Simulation summary

According to DFT (r2SCAN), the complex formed by a C substitutional on N and a C substitutional on N in 2H-AlN (charge +4, Cs symmetry, atom: one of the defect's two C, with 1 C and 2 Al as neighbours) has a highest local vibrational mode (LVM) frequency with only this atom allowed to move of 1304 cm⁻¹, an Einstein wavenumber along the intermediate principal axis (all other atoms fixed) of 528 cm⁻¹ and an Einstein wavenumber along the softest principal axis (all other atoms fixed) of 249 cm⁻¹.